At the PBEsol level, Mo randomly substituted for Al in ruthenium monoaluminide (Pm-3m, #221) (6.1 per 100 lattice sites, or 12% of the Al sites) shows an atomic RMSD from ideal lattice sites of 0.03 Å and a largest principal strain against the perfect crystal at equal volume (in any cell, uncertain by up to 2 points) of 0.1 %. At the r²SCAN level, the H interstitial in RuTi (Pm-3m, #221) (most stable site, H next to 2 Ru and 2 Ti) shows a Bader charge on H of -0.43 e and a H Bader volume of 3.5 Å3. According to r2SCAN (VASP), thallium replacing indium at the intrinsic stacking fault on the (111) plane in indium monophosphide (F-43m, #216) (charge 0) has a Q_Bader(Tl), site nearest the fault plane of 0.6 e, a d_min(Tl–P) at the site closest to the fault plane of 2.608 Å, an off-center displacement of Tl at the site closest to the fault plane of 0.01 Å, a net atomic charge of Tl from Bader analysis, far from the fault of 0.5 e, a shortest Tl–P bond length far from the fault of 2.606 Å and a Tl off-site displacement (far from the fault plane) of 0.00 Å. According to PBEsol on HSE06 geometries, interstitial O in monoclinic HfO2 (P21/c) (charge +1, spin 1/2, about C1 symmetry, nucleus: O with 1 O at 1.38 Å and 3 Hf at 2.17 to 2.34 Å, 1.38 Å from the atom with the most spin) has an isotropic ¹⁷O hyperfine constant A_iso of -9.31 MHz, an electron–nuclear dipolar coupling constant T for ¹⁷O (A∥ = A_iso + 2T) of -27.2 MHz, an e²qQ/h for ¹⁷O of -14.4 MHz and a spin-up minus spin-down electron count in the atom's Voronoi cell of 0.146 electrons. At the r2SCAN+rVV10//rev-vdW-DF2 level, an adlayer of SiH3 on Co/Si-terminated CoSi2(110) (1.21 nm² cell) (remark: not checked against measurements) shows an average formation energy per adsorbate at a coverage of 0.8 nm⁻², relative to gas-phase SiH4 and H2 of -1.23 eV, an average formation energy per adsorbate at a coverage of 2.5 nm⁻², relative to gas-phase SiH4 and H2 of -1.26 eV, an average formation energy per adsorbate at a coverage of 3.3 nm⁻², relative to gas-phase SiH4 and H2 of -1.27 eV, an average formation energy per adsorbate at a coverage of 4.1 nm⁻², relative to gas-phase SiH4 and H2 of -1.29 eV, an average formation energy per adsorbate at a coverage of 4.9 nm⁻², relative to gas-phase SiH4 and H2 of -1.31 eV and an average formation energy per adsorbate at a coverage of 5.8 nm⁻², relative to gas-phase SiH4 and H2 of -1.10 eV. According to r2SCAN+rVV10, AlMe2Cl adsorbed on bare Si(111), with adatoms and rest atoms (2×2) (coverage 0.65 per nm², reacted: split into AlCH3Cl (on Si) and CH3 (on Si), 1 Al-C bond opened) (remark: this method missed its lab check; counts from the monomer, though the vapour can be largely dimers; other products may be lower) has a reactive chemisorption energy, gas-phase reference (negative = exothermic) of -2.63 eV. At the PBE0-D3(BJ)/SMD//B3LYP-D4 with no outer waters and a literature proton hydration energy level, the aqueous equilibrium [PtCl2(OH)2(H2O)2] ⇌ [PtCl2(OH)3(H2O)]⁻ + H⁺ (remark: the same calculation in ωB97M-V/SMD missed its lab check; the method's mean absolute error on like measurements is 4.1 log units) shows a pK_a at 25 °C of 4.1. At the RPBE//r2SCAN+rVV10 level, the removal of one surface atom as NH3(g) on (0001) face of β-Si3N4 (6.0 NH2 + 6.0 NH per nm²) after adsorption of 2.7 HF per nm² (1.50 nm² cell) (remark: not checked against measurements; an upper bound) shows a minimum removal energy over the sites sampled, any ligands coming from the surface of 0.09 eV. At the transition-state theory on r2SCAN+rVV10 level, the reaction O-[C6H15Si]* + HfCl4 → O-HfCl3* + [C6H15Si]Cl at a full inhibitor layer of butyl(dimethylamino)dimethylsilane (bound by SiMe2(nBu)(NMe2) + H* → SiC6H15* + C2H7N; 2.1 per nm²) on a-SiO2 (4.1 OH/nm²) (1.45 nm² cell, gas at 10 Pa) (remark: not checked against measurements; one patch of a glass that a learned potential made; the slab has a lower form; with estimated vibrations) shows a log10 of the frequency factor for reaction of the adsorbed molecule in s⁻¹ at 250 °C of 13.1 and a log10 of the forward rate constant from the adsorbed state (s⁻¹) at 250 °C of -7.0. According to r²SCAN, an O atom (of a hydroxyl; neighbours In at 2.15 Å (which has 6 O), Zn at 2.25 Å (5 O), In at 2.31 Å (6 O); H at 0.975 Å; 0.97 Å from the defect) at interstitial H (charge -1; as a hydroxyl; nearest metals Ga at 2.7 Å, In at 2.8 Å, In at 2.8 Å, Zn at 2.9 Å and In at 2.9 Å) in amorphous InGaZnO4 (a-InGaZnO4) (remark: such values missed their lab check; a learned potential made the glass; it may ionize in a larger cell; metals trap two of the electrons, and in HSE06 such forms are almost never as stable as charge +1) has a nuclear quadrupole coupling constant C_Q of ¹⁷O of -5.70 MHz and an EFG asymmetry parameter η of 0.52. According to ωB97M-V//r2SCAN+rVV10, the reaction OH* + aniline → NHPh* + H2O (surface group's replacement) on hydroxylated MgO (111) surface carrying 13.1 bridging OH per square nanometre (0.91 nm² cell) (remark: not checked against measurements; a lower path may exist; the product isn't quite the equation's) has a ΔE‡ (from the adsorbed state) of 2.78 eV, an ETS − E(separated reactants) of 2.19 eV and a reverse barrier height with respect to the products in their adsorbed state of 0.16 eV. According to rev-vdW-DF2, free-standing 2H-MoTe2 monolayer with Al at the Mo site (remark: a lower bound, as the guest's own compounds aren't counted; not checked against measurements) has a formation energy in charge state 0, Mo-rich conditions, with Al in equilibrium with fcc Al of 2.26 eV and a formation energy in charge state 0, Te-rich conditions, with Al in equilibrium with fcc Al of 1.73 eV. At the r2SCAN + one-dimensional multiphonon theory with HSE06 coupling level, the N interstitial in 4H-carborundum (net spin 0 μB at charge +1 and 1 μB at charge 0) (remark: depends on where the coupling is taken; such values missed their lab check badly, and real capture can be far faster) shows a direct NMP hole capture cross section, 300 K, charge state 0 of 1.1e-15 cm². According to PBEsol on rescaled r2SCAN geometries, a free-standing wire, 0.59 nm across and running along [001], of iridium monosilicide (Pnma, #62) (12 atoms per repeat, as Ir6Si6) (remark: not checked against measurements; partly reconstructed from the ideal cut) has an excess energy with respect to bulk at 0 K of 1.582 eV/atom and a (E − E_bulk)/A at 0 K (A the nominal surface area) of 2.64 J/m^2. According to HSE06, a Si atom (bonded to 4 Si at 2.35 to 2.36 Å; 2.5 Å from the defect's centre; 8.4 Å into the Si from the interface) at interstitial H (charge -1; 8.2 Å into the Si from the interface) in a stack of (110)Si/SiO2 structure (remark: one small model of the interface) has a ground-state Si partial charge from intrinsic atomic orbitals of 0.02 e. At the binary-encounter-Bethe (BEB) theory on Hartree-Fock orbitals with an ωB97M-V threshold level, gaseous BF3(OMe2) (name: (dimethyl ether)trifluoroboron) (remark: not checked against measurements) shows a peak total electron-impact ionisation cross-section of 10.6 Å² and an E(σ_max) for electron-impact ionization of 104 eV.